Calculations on CuIrSc2 (Fm-3m, #225) with HSE06 yield a mean atomic volume of 17 Å3/atom.

With vdW-DF-C09, we obtain for CrKLiO4 (I-4, #82) (-1% biaxial strain parallel to (001)) a hole effective mass (harmonic mean over directions) of 5.385 m₀.

Calculations on CoSe2Zr6 (P-62m, #189) with SevenNet-l3i5 (machine-learned potential) yield a K0 of 102 GPa.

With SevenNet-l3i5 (machine-learned potential), we obtain for Ge5S5SnTe (P3m1, #156) an elastic stiffness c44 of 4.21 GPa, a ν (Hill average) of 0.352, a polycrystalline longitudinal elastic wave velocity vl of 2.147 km/s, a transverse wave speed cT in a polycrystalline solid of 1.026 km/s and a θD from elastic constants of 115.5 K.

With r²SCAN, we obtain for ordered Zn0.5Cd0.5Te (P-4m2, #115) (-1.5% strain applied along the [110] axis) a hole effective mass (harmonic mean over directions) of 0.232 m₀, an E_strain of 0.792 meV per atom and a σ (uniaxial, tension positive) of -0.490 GPa.

Calculations on Mg2Pu (Fd-3m, #227) with r²SCAN (remark: doubtful; without LO-TO splitting) yield a highest-frequency Γ mode without LO–TO splitting of 331 cm-1.

With SCAN+rVV10, we obtain for BrF2Na (R-3m, #166) (at 10 GPa) a hole effective mass (harmonic mean over directions) of 0.854 m₀.

With EAM (force field), we obtain for Co8Pt (I4/mmm, #139) a lowest optical-branch frequency at the BZ center (negative for an imaginary mode) of 119.5 cm-1.

With AM05, we obtain for MoPt5 (P-62m, #189) a density of electronic states g(E) within roughly 0.2 eV on either side of the Fermi level of 1.219 states/eV per atom.

With r²SCAN, we obtain for BiH2LuO2S2 (Pm, #6) a ΔEf of -1.5 eV per atom.

Calculations on MgPbSSe (P-6m2, #187) (-0.8% biaxial strain parallel to (0001)) with HSE06@PBE yield a theoretical direct band gap of 1.569 eV.

Calculations on Mn2Fe5Pd3 (P2/m) with PBEsol+SOC (remark: doubtful) yield a density of electronic states g(E) within roughly 0.2 eV on either side of the Fermi level of 0.952 states/eV per atom, a maximum site-projected spin moment of 2.801 μB and a largest orbital moment magnitude on any atom of 0.055 μB.

With LDA (VWN), we obtain for Nb6C5As (P-31m) a density of electronic states g(E) within roughly 0.4 eV on either side of the Fermi level of 0.494 states/eV per atom.

With PBEsol, we obtain for Au2GaMg (Fm-3m, #225) a lowest optical-branch frequency at the BZ center (negative for an imaginary mode) of 71.37 cm-1.

With AM05, we obtain for RuAg2O2F4 (C2/m) a theoretical direct band gap of 0.942 eV.

With HISS, we obtain for α-oxygen (O) (remark: doubtful) a hole effective mass (harmonic mean over directions) of 5.265 m₀.

Calculations on Co3Ni2 (P4/mmm) with BEEF-vdW yield a mean atomic volume of 11 Å3/atom.

With r²SCAN, we obtain for Ti2Ru7 (Fmmm) (+1.5% uniaxial strain along [001], other dimensions held) a density of electronic states g(E) within roughly 0.2 eV on either side of the Fermi level of 1.227 states/eV per atom, an E_strain of 3.686 meV per atom and a σ (uniaxial, tension positive) of 5.117 GPa.

With r²SCAN+rVV10, we obtain for V3AlN (Cmcm) (on the lattice of V3GaN) a density of electronic states g(E) within roughly 0.2 eV on either side of the Fermi level of 0.764 states/eV per atom.

Calculations on Cu4HgSe6Sn2Te2Zn (Cm, #8) (-3% strain applied along the [010] axis) with HSE03 yield a theoretical band gap Eg of 0.2 eV.

Calculations on CdPb2S6Sn3 (C2/m, #12) with r²SCAN yield a hole effective mass (harmonic mean over directions) of 0.186 m₀.

With PBEsol, we obtain for CdO8SnZn5 (Immm, #71) a theoretical band gap Eg of 0.4 eV.

Calculations on B2Fe3 (P4/mbm, #127) with PBEsol yield a mean atomic volume of 8 Å3/atom.

With r²SCAN, we obtain for C3Ge3Si4 (Cm, #8) (at 12 GPa) (remark: doubtful: the k-mesh, or the interpolation on it, may be too coarse) an a-axis length of 18.70 Å, a b of 3.100 Å, a cell length c of 4.617 Å, a shortest center-to-vertex distance in the Ge coordination polyhedron of 1.934 Å and a distance from germanium to the furthest atom in its first coordination sphere of 2.413 Å.